When rhombohedral Sr$_3$SeO$_6$ [R$\bar{3}$, No. 148] is calculated with r2SCAN shifted to the HSE06 gap, the direct absorption edge (α = 1 μm⁻¹) is 5.22 eV, the calculated absorption threshold measured from the band-gap energy is 0.46 eV, the direct absorption edge (α = 10 μm⁻¹) is 5.93 eV, the linear absorption coefficient (direct transitions, 589 nm) is 0.00 per μm and the ideal solar conversion efficiency of a 0.5 micron thick PV cell without phonon-assisted absorption is 0.0 %. When triclinic C$_{18}$H$_{17}$N$_3$OS [P$\bar{1}$, No. 2] is calculated with r2SCAN+rVV10 shifted to the HSE06 gap, the direct absorption edge (α = 1 μm⁻¹) is 3.70 eV, the calculated absorption threshold measured from the band-gap energy is 0.08 eV, the direct absorption edge (α = 10 μm⁻¹) is 3.70 eV, the linear absorption coefficient (direct transitions, 589 nm) is 0.00 per μm and the ideal solar conversion efficiency of a 0.5 micron thick PV cell without phonon-assisted absorption is 0.6 %. When rhombohedral NaLa$_2$SbO$_6$ [R$\bar{3}$, No. 148] is calculated with r2SCAN shifted to the HSE06 gap, the direct absorption edge (α = 1 μm⁻¹) is 6.19 eV, the calculated absorption threshold measured from the band-gap energy is 0.41 eV, the direct absorption edge (α = 10 μm⁻¹) is 6.32 eV, the linear absorption coefficient (direct transitions, 589 nm) is 0.00 per μm and the ideal solar conversion efficiency of a 0.5 micron thick PV cell without phonon-assisted absorption is 0.0 %. When monoclinic Rb$_3$Ce$_2$HoS$_6$ [C2/m, No. 12] is calculated with r2SCAN+rVV10 shifted to the HSE06 gap (remark: 4f levels left out), the direct absorption edge (α = 1 μm⁻¹) is 3.02 eV, the calculated absorption threshold measured from the band-gap energy is 0.08 eV, the direct absorption edge (α = 10 μm⁻¹) is 5.42 eV, the linear absorption coefficient (direct transitions, 589 nm) is 0.00 per μm and the ideal solar conversion efficiency of a 0.5 micron thick PV cell without phonon-assisted absorption is 3.7 %. We ran r2SCAN+U shifted to the HSE06 gap on monoclinic Ca$_2$CoSbO$_6$ [P2$_1$/c, No. 14] and found that its direct absorption edge (α = 1 μm⁻¹) is 3.08 eV, its calculated absorption threshold measured from the band-gap energy is 0.21 eV, its direct absorption edge (α = 10 μm⁻¹) is 3.28 eV, its linear absorption coefficient (direct transitions, 589 nm) is 0.00 per μm and its ideal solar conversion efficiency of a 0.5 micron thick PV cell without phonon-assisted absorption is 4.1 %. We ran r2SCAN+rVV10 shifted to the HSE06 gap on triclinic C$_{13}$H$_{10}$N$_2$O$_6$S [P$\bar{1}$, No. 2] and found that its direct absorption edge (α = 1 μm⁻¹) is 2.85 eV, its calculated absorption threshold measured from the band-gap energy is 0.02 eV, its direct absorption edge (α = 10 μm⁻¹) is 4.02 eV, its linear absorption coefficient (direct transitions, 589 nm) is 0.00 per μm and its ideal solar conversion efficiency of a 0.5 micron thick PV cell without phonon-assisted absorption is 5.1 %. When trigonal FrCu$_3$S$_2$ [P$\bar{3}$m1, No. 164] is calculated with r2SCAN+rVV10 shifted to the HSE06 gap, the direct absorption edge (α = 1 μm⁻¹) is 2.86 eV, the calculated absorption threshold measured from the band-gap energy is 0.21 eV, the direct absorption edge (α = 10 μm⁻¹) is 3.02 eV, the linear absorption coefficient (direct transitions, 589 nm) is 0.00 per μm and the ideal solar conversion efficiency of a 0.5 micron thick PV cell without phonon-assisted absorption is 5.7 %. We ran r2SCAN shifted to the HSE06 gap on Li2CuRuF8 [Cmmm] and found that its direct absorption edge (α = 1 μm⁻¹) is 2.95 eV, its calculated absorption threshold measured from the band-gap energy is 0.17 eV, its direct absorption edge (α = 10 μm⁻¹) is 3.48 eV, its linear absorption coefficient (direct transitions, 589 nm) is 0.00 per μm and its ideal solar conversion efficiency of a 0.5 micron thick PV cell without phonon-assisted absorption is 3.4 %.